Co1 Se3 Y4 in P2/c / r²SCAN / number of electrons in occupied 4d states per Y atom 2.0 / band center ε_4d − E_VBM of occupied Y states -2.54 eV / number of electrons in occupied 3d states per Co atom 7.9 / band center ε_3d − E_VBM of occupied Co states -1.45 eV / number of electrons in occupied 4p states per Se atom 4.7 / band center ε_4p − E_VBM of occupied Se states -4.14 eV
Ta4GaAlB2 in P-6m2 / r²SCAN / real part of the relative permittivity at 633 nm 4.8 / imaginary part of the dielectric constant at a wavelength of 633 nm 16
Co2 O8 Pb1 V2 in I4_1cd / r²SCAN+U shifted to the HSE06 gap / direct optical absorption onset E_onset at 1 μm⁻¹ 3.67 eV / calculated absorption edge offset above E_g 0.07 eV / direct optical absorption onset E_onset at 10 μm⁻¹ 3.82 eV / direct absorption coefficient at 589 nm 0.00 per μm / maximum theoretical PV efficiency for a 0.5-micrometer-thick absorber (direct absorption only) 0.7 %
MgNiCm2O6 in R-3 / r²SCAN+U / E_hull 51 meV per atom / D_calc 10.11 g/cm³ / total magnetization 0.00 μB per formula unit / formation energy with SOC -2.671 eV atom⁻¹
C4 Cd1 Hg1 N4 Se4 in I-4 / r²SCAN / E_hull 392 meV per atom / atomization energy per atom 4.13 eV atom⁻¹ / D_calc 3.79 g/cm³ / formation energy with SOC 0.240 eV atom⁻¹
Ca3 In8 in C2/m / r²SCAN / ⟨V_Bader⟩(Ca) 16.1 Å³ / ⟨V_Bader⟩(In) 31.4 Å³
Ga4 Ni1 Pt1 Y2 in Amm2 / r²SCAN / density of electronic states at ε_F 0.36 per eV per atom
La2AlSb4 in P-4m2 / r²SCAN+rVV10 / ε_2^inter(3 eV) 18 / ε_2^inter(5 eV) 9.0
Y12InGa6 in Im-3 / r²SCAN / density of electronic states at ε_F 0.67 per eV per atom
Au1 Po1 Rb1 in Pmma / r²SCAN+rVV10 / hole effective mass along the a axis 0.12 m₀ / hole eff. mass (c direction) 0.81 m₀ / hole effective mass along the b axis 6.9 m₀
In1 P2 Rb3 in P-1 / r²SCAN+rVV10 / hole effective mass at 16° from the a axis 0.62 m₀ / effective mass of holes in a direction inclined at 10° to [110] 5.8 m₀
Ba2 Ga1 In1 N1 in P2_1/m / r²SCAN+rVV10 / modulus of elasticity in shear 16.8 GPa / Young modulus 43.8 GPa / negative ratio of transverse to axial strain 0.30 / D_calc 5.35 g/cm³ / hydrostatic bulk modulus 36.2 GPa / A^U 0.82